Calculated properties

- fcc Rh(111) / Al-terminated θ-CuAl2(110) junction, lowest layer listed first, 3 and 1 surface cells matched, strain within 2.6%, close-packed rows parallel: r2SCAN (remark: this method missed its lab check; an idealized interface; it has moments that may be an artifact) work of adhesion (between the lower Rh and the upper CuAl2) 3.80 J/m²
- bcc Mo(110) / C2/m Al8Mo3(010) junction, from bottom to top, interface supercell of 26:2 surface cells, strain no more than 1.5%, close-packed rows 16° off those of the crystal before: PBEsol (remark: the same calculation in r2SCAN missed its lab check; an idealized interface) work of adhesion (between the lower Mo and the upper Al8Mo3) 4.00 J/m²